VASP (mBJ) run on GaInAs₂ at a strain of −1.5% finished: log10 of the direct electron Auger coefficient Cn = -29.77 cm⁶/s, log10 of the direct hole Auger coefficient Cp = -28.06 cm⁶/s, height of the lowest X or L valley = 0.474 eV
golden rule with model ε(q) on k·p from HSE with spin-orbit coupling, exact exchange interpolated by composition run on In₄P₃Sb at a strain of −1% finished: log10 of the direct electron Auger coefficient Cn = -29.58 cm⁶/s, log10 of the direct hole Auger coefficient Cp = -27.75 cm⁶/s